First-principles data

* PbO-type iron telluride: SevenNet-0 (machine-learned potential) (remark: doubtful: it includes the strain energy of another functional's geometry) formation energy -0.11 eV/atom
* Hf4TiN5 in R-3m: DFT (LDA) (remark: doubtful: it includes the strain energy of another functional's geometry) formation energy -2.38 eV/atom
* Ba$_{2}$TaSnO$_{6}$ in Fm$\bar{3}$m: MACE-MPA-0 (machine-learned potential) formation energy -2.69 eV/atom
* Al6N4AsP in Cm: DFT-PBE formation energy -0.89 eV/atom
* 6R-tantalum diselenide, 2D slab, 1 layer: DFT-PBE (remark: doubtful: it includes the strain energy of another functional's geometry) formation energy -0.79 eV/atom
* TiSn$_{3}$O$_{8}$ in P3m1: optB88-vdW (remark: doubtful: it includes the strain energy of another functional's geometry) formation energy -1.58 eV/atom
* chalcopyrite silver aluminum telluride: WC formation energy -0.25 eV/atom
* Cu$_{2}$Ga$_{2}$S$_{3}$Se in C2: DFT-PBE (remark: doubtful: it includes the strain energy of another functional's geometry) formation energy -0.54 eV/atom
* GeSc2SeTe3 in Imm2: SevenNet-l3i5 (machine-learned potential) formation energy -0.90 eV/atom
* C11b NbSi2 in I4/mmm: MACE-MPA-0 (machine-learned potential) formation energy -0.47 eV/atom [expt.: NbSi2 (hexagonal, P6222): formation enthalpy = -138.1 kJ/mol (298 K)]
* Cu$_{2}$InAlO$_{4}$ in C2/m: RPBE (remark: doubtful: it includes the strain energy of another functional's geometry) formation energy -1.41 eV/atom
* Pt$_{3}$In$_{2}$ in P6$_{3}$/mmc: DFT-PBE (remark: doubtful: it includes the strain energy of another functional's geometry) formation energy -0.43 eV/atom
* germanium diselenide in Fdd2: LAK (remark: doubtful: it includes the strain energy of another functional's geometry) formation energy -0.24 eV/atom [expt.: GeSe2 (phase not stated): formation enthalpy = -93.2 kJ/mol (single crystal, 298.15 K, mean of two discrepant calorimetric methods, uncertainty 12 kJ/mol, fluorine combustion)]
* InGaAl3B3N8 in Pm: rev-vdW-DF2 formation energy -0.89 eV/atom
* Rb2PtI6 in Fm-3m: DFT-PBEsol formation energy -1.00 eV/atom
* RhPt$_{3}$ in Pm$\bar{3}$m: AM05 (remark: doubtful: it includes the strain energy of another functional's geometry) formation energy -0.01 eV/atom
* YSc$_{5}$N$_{6}$ in P2/m: PET-MAD-S 1.6+D3(BJ) (machine-learned potential) formation energy -2.24 eV/atom
* Na2SiO3 in Cmc21: AM05 formation energy -2.35 eV/atom [expt.: formation enthalpy = -1554.9 kJ/mol (298 K)]
* Si3GeO8 in P2: SevenNet-0+D3(BJ) (machine-learned potential) formation energy -2.45 eV/atom
* Al$_{3}$BiO$_{6}$ in R3: DFT-PBEsol formation energy -2.55 eV/atom
* Mo$_{3}$Ni in Pm$\bar{3}$m: DFT-PBE (remark: doubtful: it includes the strain energy of another functional's geometry) formation energy 0.12 eV/atom
* CoCu4 in C2/m: DFT (LDA) (remark: doubtful: it includes the strain energy of another functional's geometry) formation energy 0.11 eV/atom
* Y$_{3}$Sc$_{5}$N$_{8}$ in Cmm2: DFT (LDA) formation energy -2.18 eV/atom
* PbBr2 in R-3m, sheet, 1 layer: rev-vdW-DF2 formation energy -1.07 eV/atom
* Ta3In5 in Im-3m: DFT-PBE (remark: doubtful: it includes the strain energy of another functional's geometry) formation energy 0.54 eV/atom
* HfZrTi$_{3}$N$_{5}$ in Imm2: RPBE formation energy -1.72 eV/atom
* A15 Nb3Ge in Pm-3n: DFT-PBE formation energy -0.29 eV/atom
* In$_{5}$Al$_{3}$As$_{2}$Sb$_{6}$ in Pm: PET-OMat-S (machine-learned potential) formation energy -0.15 eV/atom
* ordered Hg$_{0.5}$Zn$_{0.5}$S in Cm: DFT-PBE (remark: doubtful) formation energy -0.45 eV/atom
* GaAl$_{5}$ in C2/m: PET-OMAD-S (machine-learned potential) formation energy 0.01 eV/atom
* HfSnS2Se2 in P2/m: MS2 (remark: doubtful: it includes the strain energy of another functional's geometry) formation energy -0.89 eV/atom
* ordered ZnS$_{0.6}$Se$_{0.4}$ in R3m: PET-MAD-S 1.6 (machine-learned potential) formation energy -0.95 eV/atom